r2SCAN molecular dynamics run on pristine Mo(110), one impact of a neutral 35 eV Ar atom, θ = 0° from the surface normal, impact parameter b = 0.87 Å (Mo, top layer) and 0.84 Å (Mo, depth 2.1 Å), T_slab = 0 K, depth = 0 at the topmost host atom, negative above (remark: one trajectory, not a mean) finished: depth of the projectile (at 1 fs) = -4.12 Å, depth of the projectile (at 6 fs) = -3.47 Å, depth of the projectile (at 11 fs) = -2.82 Å, depth of the projectile (at 16 fs) = -2.17 Å, depth of the projectile (at 21.3 fs) = -1.53 Å, depth of the projectile (at 26.4 fs) = -1.06 Å